| formula | system | theory | remark | quadrupole coupling C_Q of ¹⁷O [MHz] | field-gradient asymmetry η |
|---|---|---|---|---|---|
| InGaZnO4 (amorphous, low density, 5.24 g/cm³) | O atom (of a hydroxyl; neighbours Zn at 1.97 Å (which has 4 O), In at 2.22 Å (5 O), In at 2.46 Å (3 O); H at 0.975 Å; 0.97 Å from the defect) at interstitial H (charge -1; as a hydroxyl; nearest metals Zn at 2.5 Å, In at 2.5 Å, In at 2.6 Å, Zn at 2.6 Å and In at 3.6 Å) | HSE06 on r2SCAN geometries | such values missed their lab check; a learned potential made the glass; metals trap two of the electrons, and in HSE06 such forms are almost never as stable as charge +1; includes a lasting rearrangement of the glass | -5.08 | 0.85 |